SCAN run on Ti2GeSi3 (Aem2), on the lattice of W2GeSi3 finished: D(E) averaged from about 0.4 eV below to about 0.4 eV above EF = 0.718 states/eV per atom